formula & symmetry & case & theory & remark & result \\
\hline
reaction Si(OH)3-OSiH3 + HF + H3PO4 (aq, Si-O cleavage, SiO2 cluster model) & - & extra explicit H2O: 3, etchant: 1 mol/L, preassociated, mechanism: associative & r2SCAN-D4/SMD//B3LYP-D4 & this method missed its lab check & reactant-complex free energy at 25 °C, referenced to the free reactants 8.3 kJ/mol; relative Gibbs energy of TS1 (Si-F formation, 25 °C, separated reactants taken as zero) 43.0 kJ/mol; Gibbs energy change from the separated reactants to the first intermediate (adduct) at 25 °C 23.2 kJ/mol; G_rel of intermediate 2 (adduct, 25 °C, reference: reactants at infinite separation) 33.8 kJ/mol; Gibbs free energy of the product complex relative to the separated reactants at 25 °C 11.9 kJ/mol \\
cubic gold & Fm-3m, No. 225 & suspended (111)-oriented film, 0.71 nm in thickness,, 3-layer slab & RPBE on rescaled r2SCAN geometries & not checked against measurements & E − E_bulk per atom at 0 K 0.168 eV per atom; excess energy per unit nominal surface area at 0 K 0.53 J/m2 \\
Ca-Hf co-doped wurtzite GaN with 8.33% Ca and 8.33% Hf on the cation sites & - & stress-free, Ga40Ca4Hf4N48 SQS supercell, one configuration, monodomain & r2SCAN+rVV10 & not checked against measurements & C11 299 GPa; C12 134 GPa; C13 110 GPa; C33 299 GPa; C44 80 GPa \\
Al(CH3CH(CH2)CH3)F* → Al(CH3CH(CH2)CH3)* + F* on the Al/Rh-terminated RhAl(110) surface & - & - & optB88-vdW//rev-vdW-DF2 & the same calculation in rev-vdW-DF2 missed its lab check & barrier height from the adsorbed reactant to the transition state 0.73 eV \\
near-interface N vacancy in Al2O3/Al0.25Ga0.75N(0001) & - & interface 1: Al2O3 on the (0001) Ga-terminated face of Al0.25Ga0.75N, site 4.0 Å into the Al0.25Ga0.75N, 2 Al + 2 Ga bonded & r²SCAN & one site in one model; the same calculation in HSE06 missed its lab check & effective U for charge state +2 0.07 eV; effective U for charge state +1 2.58 eV; effective U for charge state 0 0.35 eV; effective U for charge state -1 0.71 eV \\
gaseous RuCl4 & - & partial pressure 10 Pa in 100 Pa of N2 & ωB97M(2)//PBE0-D3(BJ) & not checked against measurements; a ground state's spin is unsure & log10 of the equilibrium share of formula units existing as monomer at 100 °C -0.7; log10 of the equilibrium share of formula units existing as monomer at 200 °C 0.0; log10 of the equilibrium share of formula units existing as monomer at 300 °C 0.0; log10 of the equilibrium share of formula units existing as monomer at 400 °C 0.0 \\
CCHCO* dissociation into CHC* and CO* on Ir(111) & - & - & r2SCAN+rVV10//rev-vdW-DF2 & the same calculation in rev-vdW-DF2 missed its lab check & barrier height from the adsorbed reactant to the transition state 0.68 eV \\
amorphous In-Ga-Zn oxide (In:Ga:Zn = 1:3:6) & - & O atom (neighbours Ga at 1.82 Å (which has 4 O), Zn at 1.89 Å (4 O), Zn at 1.92 Å (4 O); 3.0 Å from the defect) at an O vacancy (charge +1; the missing O was bonded to 1 Ga and 2 Zn; nearest metals Zn at 1.8 Å, Ga at 1.8 Å, Ga at 2.8 Å, Zn at 2.9 Å and Zn at 3.4 Å) & r²SCAN & not checked against measurements; a learned potential made the glass; it may ionize in a larger cell; this form is never the stable one in HSE06 & A_iso(¹⁷O) -26.0 MHz; principal ¹⁷O hyperfine coupling constant of smallest magnitude -18.4 MHz; ¹⁷O hyperfine principal value (intermediate in magnitude) -18.5 MHz; ¹⁷O hyperfine principal value (largest in magnitude) -41.1 MHz \\
Hf(NMe2)4/Ti(0001) & - & 0.84 intact molecules per nm² & r2SCAN+rVV10 & this method missed its lab check; may include a change of the slab's magnetic state; the slab's magnetism is unchecked; the slab's magnetism is probably much exaggerated; at best metastable, as a reacted form is lower in r2SCAN+rVV10 & adsorbate binding energy Eb (more negative = stronger binding) -3.14 eV \\
polar orthorhombic (Pca21) ZrO2 with Si on 6.25% of the cation sites & - & clamped to the polar phase's (111) plane at +1% biaxial strain, in its own lowest orientation, one quasi-random Zr30Si2O64 cell & r2SCAN+rVV10 & not checked against measurements; the polar phase is strongly distorted; the best-oriented polar phase is strongly distorted & energy relative to the polar orthorhombic Pca2_1 film 0.0 meV per formula unit \\
F atom elimination from C2H5F upon gas-phase electron capture to leave the C2H5⁻ anion & - & parent molecule: fluoroethane & CCSD(T)//ωB97X-D3(BJ) & not checked against measurements & Eth (thermochemical, 0 K) 5.02 eV \\
OH* on Si/Ti-terminated Ti5Si3(0001) & - & surface cell area 1.44 nm² & optB88-vdW//rev-vdW-DF2 & not checked against measurements; the program warned about an electronic state & mean energy of formation per adsorbate from H2O(g) and H2(g) at 0.7 per nm² -2.41 eV \\
bimolecular gas-phase abstraction step H + MoF6 → MoF5 + HF & - & - & r2SCAN-D4//ωB97X-D3(BJ) & the same calculation in ωB97M-V missed its lab check on transition metals' reaction enthalpies & enthalpy change of the reaction at 298 K -141.6 kJ/mol \\
gallium-doped wurtzite Al0.67Sc0.33N (8.33% of cation sites) & - & (0001) thin film, in-plane biaxial strain +2%, one Al28Sc16Ga4N48 quasirandom supercell, homogeneous ferroelectric switching along the path through the planar h-BN-like configuration & HSE06 on r2SCAN+rVV10 geometries & - & theoretical energy band gap (at the transition state) 2.7 eV \\
Cu (111), bare & - & reaction [C4H9S]* + TaCl5 → Cl* + [C4H9S]TaCl4 at a full inhibitor layer of butanethiol (bound by BuSH → C4H9S* + ½ H2; 6.1 per nm²), less one molecule per cell,, surface cell area 1.48 nm², p = 10 Pa & transition-state theory on optB88-vdW//r2SCAN+rVV10 & not checked against measurements; from a constrained structure, not a true saddle; the top may be a constrained point on the way into the layer; with estimated vibrations & Ea(from adsorbed state, 400 °C) in the Arrhenius rate law 1.18 eV; log10 of the rate constant from the adsorbed state in s⁻¹ at 400 °C 3.3; log10 of the reactive sticking probability at 400 °C -7.7 \\
hexagonal copper(I) phosphide & P6_3cm, No. 185 & - & RPBE//rev-vdW-DF2 & not checked against measurements & enthalpy of formation at 298 K from solid Cu and black phosphorus (harmonic approximation) -0.034 eV per atom \\
monoclinic IGZO & P2/m, No. 10 & phosphorus-for-oxygen substitution, Ga and Zn ordered in rows, charge +2, spin 1/2, on the O site with 2 Ga and 2 Zn at a mean 2.03 Å, about C1 symmetry, nucleus: O with 2 Ga at 1.94 to 1.96 Å and 2 Zn at 1.99 to 2.07 Å, 3.26 Å from the atom with the most spin & HSE06 & this charge is never the stable one & Fermi contact hyperfine coupling a_iso of ¹⁷O -22.6 MHz; uniaxial hyperfine constant b of the oxygen-17 nucleus (A∥ = a + 2b) -7.98 MHz; ¹⁷O nuclear quadrupole coupling e²Qq/h 3.12 MHz; ηQ 0.87; spin density integrated over the atom's Voronoi cell 0.048 electrons; l = 0 projected spin population in the atom's PAW sphere 0.003 electrons \\
triclinic ordered Hf0.5Zr0.5O2 & P-1, No. 2 & gold-for-zirconium substitution, alloy with an ordered atomic arrangement & r²SCAN & the spin is unsure & unpaired-electron count n_unp at a net charge of +1 0.0; unpaired-electron count n_unp at a net charge of -1 0.0; unpaired-electron count n_unp at a net charge of -2 1; unpaired-electron count n_unp at a net charge of -3 0.0; local magnetic moment on the Au atom in charge state -2, within its PAW sphere 0.52 Bohr magnetons \\
Si2H6* -> SiH3SiH2* + H* on RhSi(011) with the MnP structure, Si-terminated, in the b < a < c setting & - & - & harmonic transition-state theory on r2SCAN+rVV10//rev-vdW-DF2 & the same calculation in rev-vdW-DF2 missed its lab check on barriers; an adsorbate has partly split; no saddle, as the path falls straight to the products & common logarithm of the rate constant of the back reaction in s⁻¹ per site, at 300 °C and unit coverages 2.1 \\
Rh(211) slab with a SiCl adsorbate layer & - & surface cell area 1.07 nm² & r2SCAN+rVV10//rev-vdW-DF2 & the surface itself rearranges; the slab's lower magnetic state isn't used & adlayer formation energy per adsorbate at 11.2 nm⁻², from SiH4(g), HCl(g) and H2(g) -2.66 eV \\
adsorbed SiH3N(C(CH3)(NCH(CH3)2))(CH(CH3)2) species on CoSi2(111) terminated at its Si layer & - & - & rev-vdW-DF2 & - & change in zero-point energy upon adsorption 0.04 eV; net Bader charge of the adsorbate -0.13 e; adsorption-induced work function change at a coverage of one adsorbate per 1.49 nm² -1.33 eV; harmonic ν_max of the adsorbate 3073 cm⁻¹ \\
the gas-phase dissociative ionization e⁻ + GaMe2(nBu) → GaMe(nBu) + CH3⁺ + 2 e⁻ & - & - & PBE0-D3(BJ)//ωB97X-D3(BJ) & not checked against measurements & Eth (thermochemical, 0 K) 13.11 eV \\
Ru (0001), bare & - & reaction RuO4 → RuO3* + O* at a full inhibitor layer of methanethiol (bound by MeSH → CH3S* + ½ H2; 6.3 per nm²), less one molecule per cell,, 1.57 nm² supercell & rev-vdW-DF2//r2SCAN+rVV10 & not checked against measurements; from a constrained structure, not a true saddle; the inhibitors move aside, over an unknown barrier & energy of the transition state with respect to the separated reactants -3.22 eV; ETS(inhibited) − ETS(uninhibited), each at its best site 1.32 eV \\
the gas-phase abstraction NbI5 + SiH3 → NbI4 + SiH3I & - & - & ωB97M-V//ωB97X-D3(BJ) & this method missed its lab check on transition metals' reaction enthalpies & enthalpy change of the reaction at 298 K -215.0 kJ/mol; ΔGr at 1 bar and 100 °C -220.4 kJ/mol; ΔGr at 1 bar and 200 °C -221.9 kJ/mol; ΔGr at 1 bar and 300 °C -223.5 kJ/mol; ΔGr at 1 bar and 400 °C -225.0 kJ/mol \\
amorphous Ga2O3 & - & Ga atom (bonded to 4 O; 3.91 Å from the defect) at interstitial H (charge +1; as a hydroxyl; nearest metals Ga at 2.4 Å, Ga at 2.5 Å, Ga at 2.6 Å, Ga at 2.6 Å and Ga at 2.7 Å) & r²SCAN & such values missed their lab check; a learned potential made the glass & ⁷¹Ga quadrupole coupling C_Q (eQV_zz/h) -5.2 MHz; asymmetry parameter η of the electric field gradient tensor 0.40 \\
N$_2$H$_4$(a) → 2 NH$_2$(a) over Ni(111) & - & - & RPBE//rev-vdW-DF2 & not checked against measurements & surface reaction energy ΔE, each adsorbate in its own cell -1.36 eV \\
clean (111)-oriented platinum surface & - & one impact of a neutral 6.8 eV Xe atom, 45° off normal, 0 K slab, initial line of flight 1.63 and 1.95 Å from two Pt atoms of the top layer, depth z positive into the slab from the outermost host atom & r2SCAN molecular dynamics & one trajectory, not a mean & kinetic energy carried by the projectile 1.3 fs into the trajectory 6.85 eV; kinetic energy carried by the projectile 24 fs into the trajectory 6.90 eV; kinetic energy carried by the projectile 44.4 fs into the trajectory 6.93 eV; kinetic energy carried by the projectile 64.8 fs into the trajectory 6.85 eV; kinetic energy carried by the projectile 85.5 fs into the trajectory 6.44 eV; kinetic energy carried by the projectile 107.2 fs into the trajectory 5.41 eV \\
amorphous In-Ga-Zn oxide (In:Ga:Zn = 2:1:1) & - & O atom (bonded to 2 Ga and 2 Zn; 3.26 Å from the defect) at interstitial H (charge -1; as a hydroxyl; nearest metals Zn at 2.4 Å, Zn at 2.5 Å, In at 2.6 Å, In at 2.8 Å and In at 3.0 Å) & LAK on r2SCAN geometries & such values missed their lab check; a learned potential made the glass; metals trap two of the electrons, and in HSE06 such forms are almost never as stable as charge +1 & NQCC C_Q for ¹⁷O 1.87 MHz \\
unsupported 7-cation-layer HfO2 (110) slab cleaved from the monoclinic P21/c phase & - & uncovered surfaces & HSE06 on r2SCAN+rVV10 geometries & not checked against measurements; the k-mesh can miss a band edge & electron affinity (EA) from the bulk conduction band minimum, higher-vacuum-level face 1.28 eV; EA (bulk band edge, lower-vacuum-level surface) 1.22 eV \\
an O vacancy near the interface of amorphous SiO2 on amorphous InGaZnO4 & - & 6.3 Å into the amorphous InGaZnO4 from interface 2 & HISS & one site in one model; shallow levels aren't counted; a lower structure may be missing & stable charge state q for any EF in the a-InGaZnO4 gap 2 e \\
gas-phase dissociative ionization e⁻ + SiCl3(NHtBu) → SiCl2(NHtBu) + Cl⁺ + 2 e⁻ & - & - & B2GP-PLYP-D3(BJ)//ωB97X-D3(BJ) & not checked against measurements & Eth (thermochemical, 0 K) 17.57 eV \\
gas-phase reaction Pb(OtBu)4 → Pb(OtBu)3 + OtBu & - & - & a collision-limit estimate on ωB97M-V//PBE0-D3(BJ) & not checked against measurements & log10 of an upper bound on the high-pressure rate constant in s⁻¹ at 200 °C -2.4; log10 of an upper bound on the high-pressure rate constant in s⁻¹ at 300 °C 1.7; log10 of an upper bound on the high-pressure rate constant in s⁻¹ at 400 °C 4.6 \\